Calculated properties

Q: What does PBEsol give for a neutral antimony-on-phosphorus antisite (Sb(P)) (site 5 of 7) in ordered In0.875Ga0.125P0.875Sb0.125 (Cm) (32-atom supercell, elemental reference states)?
A: The formation energy is 0.8 eV.